Computed values

r2SCAN+rVV10 predicts that tetragonal TiAlN2(001) [rock salt (100)] on a cubic ScAuSn(100) substrate has a closest atomic contact across the interface of 2.24 Å and an interface dipole potential of -2.47 eV.
HSE06 with r2SCAN's spin-orbit shift predicts that the WSi2N4/MgAl2S4 vdW heterojunction has a calculated E_g(MgAl2S4) of 3.02 eV and a calculated E_g(WSi2N4) of 2.73 eV.
r2SCAN+rVV10 predicts that Fm-3m Ag(111) on Pnma SrH2(100), fit 2 (remark: this method failed a lab check: work of separation) has an interface separation energy of 0.970 J/m².
r2SCAN+rVV10 gives trigonal La2O2S(01-11) on a cubic KCl(100) substrate an interface separation energy of 0.280 J/m², a closest atomic contact across the interface of 2.81 Å and an interface dipole potential of 0.608 eV.
r2SCAN gives ScZr (P-6m2) a V/N of 24 Å³ per atom.
r2SCAN+rVV10 predicts that fcc Al(111) on a cubic ZrO2(111) substrate (remark: this method failed a lab check: work of separation) has an interface separation energy of 1.00 J/m².
r2SCAN+rVV10 with HSE06 band edges gives a hexagonal ZnO(11-20)/tetragonal HfO2(100) stack, coincidence cell 2 a band offset VBM(ZnO) − VBM(HfO2) of 1.00 eV and a band offset CBM(ZnO) − CBM(HfO2) of -2.78 eV. In the lab, the interface of HfO2 with ZnO shows a conduction band offset of 2.29 eV (HfO2's edge is the higher).
r2SCAN+rVV10 with HSE06 band edges predicts that the MgBr2/MoSTe vdW heterojunction (remark: this method failed a lab check: barrier for holes) has a band offset VBM(MoSTe) − VBM(MgBr2) of 3.34 eV.
r2SCAN+rVV10 predicts that cubic ScAs(100) on a tetragonal BaO2(001) substrate (remark: this method failed a lab check: work of separation) has an interface separation energy of 1.07 J/m².
r2SCAN with HSE06 band edges predicts that Os deposited on ZnTe(001) (remark: this method failed a lab check: a barrier's change between two contacts on one III–V crystal; this method failed a lab check: a barrier's change between two nitrides or other such compounds on Si or Ge) has a Schottky barrier height for electrons of 1.60 eV and a Schottky barrier height for holes of 0.359 eV.
r2SCAN+rVV10 predicts that P4/mmm MnAl(101) on I4/mmm HfH2(101) has an interface separation energy of 2.55 J/m², a closest atomic contact across the interface of 1.87 Å and a Φ(MnAl) − Φ(HfH2) of 1.01 eV.
r2SCAN+rVV10 predicts that CaFe2O4-type SrIn2O4(100) on a hexagonal MoSe2(0001) substrate has an interface separation energy of 0.601 J/m², a closest atomic contact across the interface of 2.73 Å and an interface dipole potential of 0.525 eV.
r2SCAN+rVV10 predicts that cubic YB6(110) on a tetragonal CdSnP2(110) substrate (remark: this method failed a lab check: work of separation) has an interface separation energy of 1.65 J/m².
r2SCAN+rVV10 gives the interface between Rh(001) and calcite-structured CaCO3(10−14) (remark: this method failed a lab check: a work of adhesion's change between two substrates) a work of interfacial separation per unit area of 0.920 J/m², a work of adhesion W_ad (at most 2γ_metal) of 0.923 J/m² and a wetting angle of 134 degrees.
r2SCAN+rVV10 predicts that R-3m KNdS2(0001) on F-43m GaAs(111)B, fit 2 has an interface separation energy of 0.735 J/m², a closest atomic contact across the interface of 2.37 Å and an interface dipole potential of -3.85 eV.
r2SCAN+rVV10 with HSE06 band edges gives I4/mmm CaO2(001) on P63/mmc BN(0001) a band offset VBM(CaO2) − VBM(BN) of 0.127 eV and a band offset CBM(CaO2) − CBM(BN) of -0.280 eV.
r2SCAN+rVV10 with HSE06 band edges predicts that an α-Nd2S3(100)/antifluorite Na2O(110) stack (remark: 4f levels left out) has a band offset VBM(Nd2S3) − VBM(Na2O) of 0.944 eV and a band offset CBM(Nd2S3) − CBM(Na2O) of -1.22 eV.
r2SCAN+rVV10 gives P6222 NbSi2(10-10) on P42/nmc ZrO2(101) (remark: this method failed a lab check: work of separation) an interface separation energy of 1.62 J/m².
r2SCAN+rVV10 predicts that Cmmm Nb5B6(010) on Cmcm BaPd(010) has an interface separation energy of 2.05 J/m², a closest atomic contact across the interface of 2.51 Å and a Φ(Nb5B6) − Φ(BaPd) of 2.00 eV.
r2SCAN+rVV10 predicts that hexagonal CaP(10-10) on an orthorhombic Ta3N5(001) substrate has an interface separation energy of 2.10 J/m², a closest atomic contact across the interface of 2.37 Å and an interface dipole potential of -0.0428 eV.
r2SCAN predicts that TiFe (Pm-3m) has an adhesion work on the Cu(001) surface (r2SCAN meta-GGA) of 3.77 J/m², an interfacial energy with Cu(001) (r2SCAN) of 0.96 J/m² and a r2SCAN wetting ratio with Cu(001) of 1.079.
r2SCAN+rVV10 gives body-centered tetragonal In(101) on a cubic Ca(111) substrate an interface separation energy of 1.54 J/m², a closest atomic contact across the interface of 3.11 Å and a Φ(In) − Φ(Ca) of 0.804 eV.
r2SCAN+rVV10 predicts that fcc Ag(111) on a tetragonal BaCu2O2(100) substrate has a closest atomic contact across the interface of 2.47 Å and an interface dipole potential of 1.43 eV.
r2SCAN+rVV10 gives tetragonal FePt(100) on a rhombohedral LaAlO3(10-14) substrate (remark: this method failed a lab check: work of separation) an interface separation energy of 1.64 J/m².